DFT results

Formula, Space group, Case, Functional, Remark, Result
Al4CuRuW2, Pmm2, "neutral Cu_W (14-fold site), relative to the pure elements, supercell of 32 atoms", PET-OMat-S (machine-learned potential), -, formation energy -0.22 eV
Co7RuTa3Ti, R3m, "Cu_Ru, 1 out of 4", PBEsol, -, lattice constant a 4.708 Å; lattice constant c 23.26 Å; mean distance from the doped site to its 6 nearest neighbours 2.387 Å; change in volume per atom -0.521 %
NbTa3Hf2C6, P-1, -, LDA, -, density of states within about 0.4 eV of the Fermi level 0.292 states/eV per atom
In4Pd, P4/nbm, -, rMS-RPBEl, doubtful: it includes the strain energy of another functional's geometry, formation energy -0.22 eV/atom
In2PSb, Ima2, "(010) surface, 11.0 Å film", PBEsol, -, theoretical smallest direct gap 0.488 eV
BaMg2Ag2Ga2, R-3m, "(10-11) surface, 3.9 Å film", r2SCAN, -, theoretical band gap 0.00 eV
Ga6SbAs5, P31m, "Cd substituting for Ga (site 2 of 3), 1 in 18", r2SCAN, doubtful, substitution energy 0.90 eV
Fe2RuBa3O9, P-3m1, "neutral V_Fe, 30 atoms per supercell", r2SCAN, -, mean outward shift of the defect site's first shell of neighbours 0.222 Å; largest shift of a host atom 0.268 Å
Sn2ZrHf2S10, Cm, "neutral Zr_Sn (site 2 of 2), relative to the pure elements, supercell of 30 atoms", LDA, doubtful: it includes the strain energy of another functional's geometry, formation energy -3.66 eV
Heusler AlRh2Mn, -, "(110) surface, 6.3 Å thick layer", MVS, -, density of states within about 0.2 eV of the Fermi level 0.585 states/eV per atom; largest spin moment on one atom 4.196 μB
CaNiN, P42/mmc, -, mBEEF, -, density of states within about 0.4 eV of the Fermi level 0.472 states/eV per atom
IrCo2Al4, R-3m, -, TM, -, theoretical band gap 0.00 eV
Lu2TlF7, Cmmm, "(100) surface, 6.9 Å film", PBEsol, -, surface energy 0.40 J/m2
Bi2Sc3ZrLa4Sb2, C2, -, r2SCAN, -, volume 29.4 Å³/atom
In2Al2PAs3, Pmm2, "Si substituting for P, 1 in 4", HSE06, -, theoretical widest gap near the Fermi level 1.523 eV; theoretical gap between filled and empty levels 0.000 eV
AlGa2In3N6, R3, -, PET-OMAD-S (machine-learned potential), -, elastic constant C44 57.73 GPa; Poisson's ratio (Hill average) 0.306; Vickers hardness (empirical estimate) 10.35 GPa